Computed values

Q: What does DFT (r2SCAN) give for Zr4N [Cmce, orthorhombic]?
A: The reflectance (450 nm) is 51 %, the reflectance (550 nm) is 54 %, the reflectance (633 nm) is 54 % and the reflectance (650 nm) is 54 %.

Task: estimate the r2SCAN+U result for CsLiUCl5 [C2/c, monoclinic].
Answer: hole mass (along c) 7.5 m_e

Task: estimate the DFT (r2SCAN) result for PrCuGa3 [I4mm].
Answer: mean Bader basin volume (Pr) 21.1 Å³, mean Bader basin volume (Cu) 16.4 Å³ and mean Bader basin volume (Ga) 18.5 Å³

Task: estimate the r2SCAN+rVV10 result for C22H20Br2N4O6S2 [P-1, triclinic].
Answer: nearest neighbours (H–N) 1.02 Å, nearest neighbours (C–H) 1.08 Å, nearest neighbours (O–N) 1.30 Å, nearest neighbours (C–C) 1.37 Å, nearest neighbours (O–S) 1.44 Å and nearest neighbours (C–Br) 1.90 Å

Task: estimate the r2SCAN+rVV10 shifted to the HSE06 gap result for CsRbNaP [P-3m1, trigonal].
Answer: refractive index at long wavelengths 2.54, electronic permittivity 6.47, refractive index at 589 nm 3.11, birefringence at long wavelengths 0.047, birefringence at 589 nm 0.225 and onset of direct absorption at 1 per μm 1.30 eV

Task: estimate the DFT (r2SCAN) result for Cu2Au7Al2 [Immm, orthorhombic].
Answer: width of hyperbolic range 0.00 eV and mean interband ε2 from 800 to 2500 nm 40

Task: estimate the r2SCAN+U result for Bi3V16O32 [P1].
Answer: volume 11.4 Å³ per atom

Q: What does DFT (r2SCAN) give for RbPdPu2S4 [Cmcm, orthorhombic]?
A: The states at the Fermi level is 0.57 per eV per atom.

Q: What does DFT (r2SCAN) give for NaCeOsH6 [F-43m, cubic]?
A: The energy above hull is 0.0 meV/atom, the cohesive energy is 3.58 eV/atom, the density is 6.24 g/cm³ and the formation energy with spin-orbit coupling is -0.561 eV/atom.

Task: estimate the DFT (r2SCAN) result for Y6ScS8 [Fm-3m].
Answer: wavelength (dip in reflectance) 450 nm and reflectance (dip in reflectance) 4 %

Task: estimate the DFT (r2SCAN) result for Ta6Nb2Au [C2/m, monoclinic].
Answer: mean Bader charge (Ta) 0.16 e, mean Bader charge (Nb) 0.33 e and mean Bader charge (Au) -1.60 e

Task: estimate the DFT (r2SCAN) result for PtGaO2 [R-3m].
Answer: width of hyperbolic range 1.30 eV and mean interband ε2 from 800 to 2500 nm 7.2